First-principles data

## rhombohedral ordered Ga₀.₂Al₀.₈P₀.₂Sb₀.₈ [R3m, #160]
DFT (r2SCAN) results
unit-cell edge length a: 4.264 Å
lattice constant c: 52.29 Å
ρ: 4.210 g/cm³
mean nearest-neighbour distance: 2.574 Å

## cubic H₆Mg₂Ru [Fm3̄m, #225]
DFT (r2SCAN) results
unit-cell edge length a: 6.606 Å
ρ: 3.587 g/cm³
mean nearest-neighbour distance: 1.816 Å